Simulation summary

r²SCAN+D3(BJ)-ATM+SOC predicts that the (10-10) surface of Ta2IrAl3 in P63/mmc (13.3 Å film) has an electronic density of states near the Fermi level (within about 0.2 eV) of 0.469 states/eV per atom.
MS-PBEl gives the RhSbO4 (0 1 0) surface in No. 14 (9.2 Å slab) an EA of 5.52 eV.
HSE06 gives Pt substituting for Au in Ti3Ni2Au3 in P-62m (1 in 9) an electronic density of states near the Fermi level (within about 0.4 eV) of 0.483 states/eV per atom.
HSE06 predicts that a Se atom occupying a Te lattice site (next to 1 Ag and 2 In) in AgIn5Te8 in No. 111 (sublattice concentration 1/16) has a ΔE_sub of -0.23 eV.